| crystal | space group | system | functional | remark | isotropic HFC a_iso for cobalt-59 [MHz] | anisotropic ⁵⁹Co hyperfine parameter b (A∥ = a + 2b) [MHz] |
|---|---|---|---|---|---|---|
| AlN | - | point defect Co_Al, charge -2, spin 1, about C1 symmetry, nucleus: Co with 4 N at 2.06 to 2.14 Å, part of the defect and with the most spin | r2SCAN on HSE06 geometries | transition-metal guests' couplings missed their lab check; the orbital term is left out, and may be large; in a test radical the isotropic part was over 25% off the all-electron value | -102 | -8.76 |
| C | Fd-3m, no. 227 | point defect Co_C, charge -1, spin 1, about C3v symmetry, nucleus: Co with 4 C at 1.76 Å, part of the defect and with the most spin | r2SCAN on HSE06 geometries | transition-metal guests' couplings missed their lab check; the orbital term is left out, and may be large; in a test radical the isotropic part was over 25% off the all-electron value | -28.9 | -102 |
| ordered Hf0.5Zr0.5O2 | Pc, no. 7 | point defect Co_Hf, polar orthorhombic phase, Hf and Zr in alternate (001) planes, charge -3, spin 1, about C1 symmetry, nucleus: Co with 3 O at 2.02 to 2.09 Å, part of the defect and with the most spin | HSE06 | transition-metal guests' couplings missed their lab check; the orbital term is left out, and may be large | -224 | 25.2 |
| Ge | - | point defect Co_Ge, at the measured lattice, charge -2, spin 3/2, about Td symmetry, nucleus: Co with 4 Ge at 2.35 to 2.36 Å, part of the defect and with the most spin | HSE06 | transition-metal guests' couplings missed their lab check; the orbital term is left out, and may be large | -59.2 | 0.00 |
| alpha-Al2O3 | R-3c | interstitial Co, charge 0, spin 1/2, about C1 symmetry, nucleus: Co with 4 O at 1.91 to 2.24 Å and 1 Al at 2.07 Å, part of the defect and with the most spin | r2SCAN on HSE06 geometries | transition-metal guests' couplings missed their lab check; this charge is never the stable one; the orbital term is left out, and may be large; in a test radical the isotropic part was over 25% off the all-electron value | -483 | -159 |